Computed values

| Crystal | Symmetry | Theory | Result | experiment |
|---|---|---|---|---|
| TlY₂Cl₇ | Cmmm | HSE | computed min. direct gap 5.14 eV; density 3.45 g/cm^3; energy above the convex hull of competing phases 17 meV per atom | TlY2Cl7 (phase not stated): density 3.77 g/cm³ (single crystal, 5% Ce-doped) |
| ordered Cs₁.₅Li₀.₅S | P2₁/m | HSE | computed min. direct gap 3.14 eV | - |
| Ba₂NH | R-3m | G0W0@HSE06 | smallest direct quasiparticle gap from G0W0 on top of HSE06 2.68 eV; minimum direct gap minus fundamental gap (G0W0 on HSE06) 0.25 eV | - |
| Na2NiInF7 | Pnma | r2SCAN+U | largest site-resolved magnetic moment 1.74 μ_B; μ_0M_s 0.00 T; ferromagnetic stabilization energy relative to the lowest competing magnetic order -6 meV per magnetic atom | Na2NiInF7 (Imma): saturation moment per atom 0.00245 μB (spontaneous moment, extrapolated to 0 K, magnetisation) |
| Al(OH)F₂·H₂O | P-1 | r2SCAN+rVV10 | computed band gap 6.12 eV | - |
| Li3PaSe4 | P2/c | r2SCAN+rVV10 | magnetization M 0.00 μB per atom | - |
| SrSi₂ | P6₃/mmc | r²SCAN | density 3.46 g/cm^3; energy above the convex hull of competing phases 46 meV per atom; cohesive energy (E_coh) 4.09 eV/atom; Fermi-level density of states 0.35 per eV per atom | SrSi2 (phase not stated): density 3.35 g/cm³ (cubic) |
| Li₃Fe₂O₅ | C2/m | r2SCAN+U | computed band gap 0.45 eV | - |
| NbTeCl | P31m | r2SCAN+rVV10 | average volume per atom 25.3 Å3/atom | - |
| Sn2SiO4 | C2/c | r2SCAN+U | density 4.09 g/cm^3; energy above the convex hull of competing phases 54 meV per atom | - |
| Ti₂BS | R-3m | r²SCAN | G 114 GPa; modulus of elasticity 274 GPa | - |
| RhO(OH) | Pmn2₁ | r2SCAN+U | average volume per atom 8.2 Å3/atom | - |
| WIr₂ | Pnma | r²SCAN | density 21.50 g/cm^3; cohesive energy (E_coh) 7.77 eV/atom; Fermi-level density of states 0.247 per eV per atom | - |
| Cs₂GaBi | C2/c | GGA-PBE | average volume per atom 49.3 Å3/atom | - |
| UMn₂P₂ | Pnma | r²SCAN | formation energy from the elements -0.81 eV/atom | - |
| CsLuCdTe₃ | Cmcm | HSE | computed min. direct gap 2.27 eV | - |